[r²SCAN with semicore states] a-InGaZnO (In:Ga:Zn = 2:2:1), O atom (bonded to 2 In and 1 Ga at 1.88 to 2.06 Å), pristine, quenched model 5 (remark: such values missed their lab check; a learned potential made the glass): C_Q(¹⁷O) = 5.65 MHz
[r2SCAN meta-GGA] Mo (Im3̄m, No. 229), freestanding NW (wire axis ∥ [100], D = 1.01 nm), 16 atoms per unit cell: mean bond-length relaxation (d_relaxed − d_ideal)/d_ideal from the ideal cut = -2.4 %, maximum wire width measured from nucleus to nucleus = 8.9 Å
[scalar-relativistic ωB97M-V] pair of neutral Na and Al atoms in vacuum, lowest electronic state found, relative to the separated-atom limit (remark: not checked against measurements): interaction energy ΔE_int at 0.35 Å = 963.1 eV, interaction energy ΔE_int at 0.4 Å = 690.3 eV, interaction energy ΔE_int at 0.45 Å = 514.3 eV, interaction energy ΔE_int at 0.5 Å = 397.9 eV, interaction energy ΔE_int at 0.6 Å = 261.4 eV, interaction energy ΔE_int at 0.7 Å = 157.9 eV
[r²SCAN-D4/SMD//B3LYP-D4] aqueous cleavage of the Si-H bond of Si(SiH3)(CH3)(OH)-H (a cluster model of silicon with carbon) by F⁻, microsolvated by 3 extra waters, 1 mol/L etchant, associative route (remark: this method missed its lab check): maximum Gibbs energy rise from the reactants or any minimum to a later transition state at 25 °C = 71.0 kJ/mol, log₁₀(k_TST/s⁻¹) per bond (25 °C, [etchant] = 1 M) = 0.4